Calculated properties

r2SCAN+rVV10 run on Sn6Ge3Si5 (space group P1), Mg substituting for Sn (site 5 of 6), 1 in 12 (remark: doubtful: it includes the strain energy of another functional's geometry) finished: substitutional energy = 0.6 eV
r²SCAN run on GeSi₃O₈ (space group Cmmm), neutral germanium-on-silicon antisite (site 1 of 2), 24-atom supercell, referenced to the pure elements (remark: doubtful: it includes the strain energy of another functional's geometry) finished: formation energy = 3.1 eV
PBE+D3(BJ) run on WMoSe₄ (space group P6̄m2), neutral vacant molybdenum site, 24-atom supercell at -1.6% equibiaxial strain parallel to (0001), pure elements as reservoirs finished: formation energy = 5.2 eV
rVV10 run on Bi₂Sb₂SeTe₅ (space group Pm), isolated sheet, number of layers: 2 finished: calculated min. direct gap = 0.467 eV
GGA-PBEsol run on rutile SnO₂ (space group P4₂/mnm), (100) surface plane, 4.8 Å thick layer finished: surface energy σ = 1.3 J/m2
GGA-PBEsol run on TaMo₂ (space group Cmcm), (001) surface plane, 9.0 Å thick layer finished: surface energy σ = 3.1 J/m2
GGA-PBE run on GaAlP₂ (space group R3m), neutral vacant phosphorus site (next to 1 Al and 3 Ga), simulation box of 28 atoms finished: maximum spin magnetic moment on a single atom = 0.186 μB
r²SCAN run on Zn3CdTe2Se2 (space group Fmm2) finished: hole eff. mass (directional harmonic avg.) = 0.242 m_0, polycrystalline shear modulus in the Voigt-Reuss-Hill approximation = 23.08 GPa, Hill-averaged Young's modulus = 60.51 GPa, largest normal-mode wavenumber at the simulation cell's Brillouin-zone center = 202.0 cm⁻¹, formation energy referenced to the P4̄m2 phases of Cd₂TeSe and Zn₂TeSe = 6.878 meV/atom, polycrystalline Poisson's ratio ν (Hill average) = 0.311
GGA-PBE run on InGaMgO₄ (space group R3m), neutral indium-on-gallium antisite, simulation box of 28 atoms finished: average outward breathing displacement of the defect's nearest neighbours = 0.126 Å, largest host-atom relaxation distance = 0.135 Å
r²SCAN run on InGa3Sb4 (space group R3m) finished: calculated electronic gap between occupied and empty levels = 0.020 eV
PET-OMAD-S (machine-learned potential) run on TaWN₂ (space group P6̄m2), (112̄0) surface plane, 8.7 Å thick layer finished: surface energy σ = 2.4 J/m2
GGA-PBEsol run on LiAlO2 (space group P41212), (001) surface, 14.1 Å film finished: mean NN distance = 1.776 Å, film thickness (nucleus to nucleus) = 12.69 Å, shortest interatomic distance = 1.668 Å
SevenNet-l3i5+D3(BJ) (machine-learned potential) run on MoSTe (space group R3m), isolated sheet, thickness 1 layer finished: cleaving energy = 0.6 J/m2
HSE06@PBE run on ZnO (space group F-43m) finished: calculated bandgap energy = 2.4 eV; vs measured: band gap 3.27 eV (zinc blende)
r2SCAN+D3(BJ)-ATM run on Mg₃ZnSn₂O₈ (space group R3̄m) finished: me* = 0.28 m_0
r²SCAN run on α-GeS, isolated sheet, thickness 1 layer finished: hole eff. mass (directional harmonic avg.) = 0.312 m_0